Simulation summary

Q: What does r2SCAN give for Sc2Zn4Al3 in Cmce?
A: The hyperbolic bandwidth is 0.00 eV and the avg. Im ε$_{inter}$ for λ from 800 to 2500 nm is 44.

Task: estimate the r²SCAN shifted to the HSE06 gap result for LiSn(CO3)(PO4) in P21/m.
Answer: lowest photon energy with direct absorption coefficient α$_{dir}$ ≥ 1 μm⁻¹ 6.32 eV, computed onset–gap separation (E$_{onset}$ − E$_{gap}$) 0.92 eV, lowest photon energy with direct absorption coefficient α$_{dir}$ ≥ 10 μm⁻¹ 7.23 eV, coefficient of direct absorption for 589 nm light 0.00 per μm and η$_{max}$ of an ideal 0.5 μm thick solar cell (direct transitions only) 0.0 %

Q: What does r²SCAN+U give for SrLaTi$_2$O$_6$ in I$\bar{4}$2m?
A: The C$_{abs}$/V of a small sphere in water (400–700 nm) is 2.0 μm²/μm³ and the C$_{abs}$/V of a small sphere in water (700–1350 nm) is 14 μm²/μm³.

Task: estimate the r2SCAN result for ScPd$_4$Ga$_2$Al in R$\bar{3}$m.
Answer: C11 224 GPa, C12 122 GPa, C13 110 GPa, C33 189 GPa, C44 32.0 GPa and C14 -17.1 GPa